## L12-ordered Fe3Pt, at 9 GPa
r2SCAN results
density of states N(E) averaged over approximately EF ± 0.2 eV: 0.964 states/eV per atom
spin polarization ratio near the Fermi energy: -68.89 %
maximum spin magnetic moment on a single atom: 2.982 Bohr magnetons
measured: Fe3Pt (Cu3Au type, Pm-3m) at ambient pressure: ordered moment = 2.7 μB (for Fe, 4.2 K, atomically ordered)

## Be5Zr (space group P6/mmm)
PBE results
mass per unit volume: 3.629 g/cm³
mean nearest-neighbour (NN) spacing: 2.250 Å
a: 4.564 Å
cell length c: 3.457 Å
mean bond length between the Zr site and its 18 nearest neighbours: 2.787 Å
measured: density = 3.598 g/cm³ (X-ray density), a = 4.564, c = 3.485 Å (CaCu5 type)

## orthorhombic Al2HfO6Pb (space group Imm2, #44)
PBE results
mass per unit volume: 8.209 g/cm³
mean nearest-neighbour (NN) spacing: 1.980 Å
a: 5.449 Å
b lattice parameter: 7.524 Å
cell length c: 5.286 Å
mean bond length between the Pb site and its 5 nearest neighbours: 2.517 Å

## orthorhombic HO2Sc (space group Cmc2_1, #36), at 2 GPa
rev-vdW-DF2 results
remark: doubtful
electron effective mass: 1.70 m_0